DFT results

Formula, Space group, Method, Result
ZnMoTeO₆, P2₁2₁2, r2SCAN+D4, exfoliation energy E_exf (dispersion term omitted) 14.4 meV Å⁻²
Ba₆Al₂O₈(O₂), I4/m, DD-r2SCANH with spin-orbit coupling, computed E_gap 4.94 eV